First-principles data

Crystal & Space group & Case & Theory & Remark & Result \\
\hline
Ga6Te4SeS & Cm & - & N12 & - & conduction-band effective mass 0.30 mₑ \\
Ag2HgSiS2Se2 & C2 & As substituting for Se, 1 in 8 & HSE06 & doubtful: it includes the strain energy of another functional's geometry & substitution energy 1.6 eV \\
CaPd2InGa & - & slab cut parallel to the (100) plane, ~9 Å thick, indexed on the ordered crystal's axes, outermost Ga replaced by Sn & HSE12 & - & electron work function 4.0 eV \\
Nb3V5 & Cmmm & - & r2SCAN & - & V/N 15 Å3/atom \\
Ag2Cu2Al3 & R3m & neutral Al vacancy (next to 6 Al and 6 Cu), 28-atom cell & HSE06 & - & density of states within about 0.4 eV of the Fermi energy 0.257 states/eV per atom \\
PdSn4 & P4/nbm & (101) surface, 8.5 Å film & HISS & - & calculated electronic band gap 0.0 eV \\
ZrPdIn2 & Cmcm & (0 0 1)-oriented surface, t_film = 13.9 Å & r2SCAN+SOC & - & electron work function 4.2 eV \\
Ca3Pt4Ga2 & C2/m & (0 1 0)-oriented surface, t_film = 8.5 Å & PBEsol & - & electron work function 3.8 eV \\
Sc6Zr2Ag & - & slab cut parallel to the (10-10) plane, ~15 Å thick, indexed on the ordered crystal's axes & HSEsol & - & density of states within about 0.2 eV of the Fermi energy 1.094 states/eV per atom \\
SnPbGe5Se5Te2 & Imm2 & - & r2SCAN & - & D_calc 5.963 g/cm^3; mean distance to the closest neighbouring atom 2.717 angstrom; unit cell dimension a 4.030 angstrom; cell parameter along the b axis 5.895 angstrom; lattice constant c 31.39 angstrom; average distance from Sn to its 4 nearest neighbors 2.855 angstrom \\
Mg2RuIn & P63/mmc & (0001)-oriented surface, t_film = 16.7 Å & HSE06 & - & electron work function 3.3 eV \\
NbW2B6 & R-3m & - & PET-OMAD-S (machine-learned potential) & - & E_form -0.4 eV atom⁻¹ \\